{"formula": "Nb₃VO₁₀", "sg": "Pm", "xc": "r2SCAN+rVV10", "remark": "doubtful: it includes the strain energy of another functional's geometry", "energy of mixing from V2O5 and Nb2O5 in the P21/m structure [meV/atom]": 31.49}